Simulation summary

Task: estimate the vdW-DF-C09 result for Br$_2$HSc (No. 194).
Answer: ΔE$_f$ -1.76 eV/atom